Co [Fm-3m], free-standing 1.84 nm thick (110) film, 15 atomic layers, 300 K, current along [1-10], by projection on atomic spheres
functional: PBEsol
remark: a lower magnetic state may have been missed
share of the ballistic conductance (layer 1 from the top): 6.5 %
share of the ballistic conductance (layer 2 from the top): 5.9 %
share of the ballistic conductance (layer 3 from the top): 7.1 %
share of the ballistic conductance (layer 4 from the top): 6.3 %
share of the ballistic conductance (layer 5 from the top): 6.8 %
share of the ballistic conductance (layer 6 from the top): 6.9 %

HfN [Fm-3m], self-supporting film (orientation (110), thickness 0.48 nm), decomposed using atomic-sphere projections, conduction along [1-10] at 300 K, film of 3 atomic planes
functional: r2SCAN
remark: magnetic here, unlike the bulk, perhaps spuriously
share of the ballistic conductance (layer 1 from the top, Hf/N): 41.8 %
share of the ballistic conductance (layer 2 from the top, Hf/N): 16.3 %

HfAl₃ [I4/mmm], self-supporting film (orientation (101), thickness 0.45 nm), D0_22, 5-layer slab, both surfaces Al-terminated, cleavage plane 0.90 Å above the next Al plane, T = 300 K, transport along [010], atomic-sphere projection
functional: r2SCAN
share of the ballistic conductance (layer 1 from the top, Al): 11.0 %
share of the ballistic conductance (layer 2 from the top, Al): 6.8 %
share of the ballistic conductance (layer 3 from the top, Hf): 64.4 %

Nb [Im-3m], self-supporting film (orientation (110), thickness 3.99 nm), decomposed using atomic-sphere projections, conduction along [1-1-1] at 300 K, film of 17 atomic planes
functional: r2SCAN
remark: a lower magnetic state may have been missed
share of the ballistic conductance (layer 1 from the top): 5.7 %
share of the ballistic conductance (layer 2 from the top): 4.6 %
share of the ballistic conductance (layer 3 from the top): 5.9 %
share of the ballistic conductance (layer 4 from the top): 6.0 %
share of the ballistic conductance (layer 5 from the top): 6.2 %
share of the ballistic conductance (layer 6 from the top): 6.1 %

Al3Ti [I4/mmm], free-standing 1.33 nm diameter [110] nanowire, D022 structure, 48 atoms per repeat, as Al36Ti12, 300 K, current along the wire, by projection on atomic spheres
functional: r2SCAN
remark: magnetic here, unlike the bulk, perhaps spuriously
share of the ballistic conductance (on the undercoordinated atoms): 60.0 %

TaP [I4₁md], self-supporting film (orientation (001), thickness 1.14 nm), 8 atomic layers thick, inequivalent surfaces, Ta-terminated top with an ordered O overlayer at a coverage of 9 atoms/nm², 300 K, current along the high-conductivity in-plane <100> axis, atomic-sphere projection
functional: r2SCAN
share of the ballistic conductance (layer 6 from the top, P): 2.2 %
share of the ballistic conductance (layer 7 from the top, Ta): 17.7 %
share of the ballistic conductance (layer 8 from the top, P): 10.2 %